Computed values

When the reactant-side complex (gas-phase ligand exchange, CuI + Al(CH3)2Cl → CuCl + Al(CH3)2I) (S = 0) is calculated with ωB97X-D3(BJ), the d(Al–I) for the bond formed by the reaction is 2.75 Å and the Al–I Mayer BO (bond made in the reaction) is 0.51.